Calculated properties

According to r²SCAN+rVV10, amorphous Si55Ca37Ti8 oxide (remark: a learned potential made the glass) has a mass density (ρ) of 2.759 g cm⁻³, a Young's modulus of 69.285 GPa, a ⟨CN_cation⟩ of 4.881, an average bond length of 2.009 angstrom and a formation energy per atom (E_form) of -3.171 eV atom⁻¹.
According to r²SCAN+rVV10, amorphous Ta77Al23 oxide (remark: a learned potential made the glass) has a mean Z*_Al of 3.30 e, a mean Z*_O of -2.28 e and a mean Z*_Ta of 5.73 e.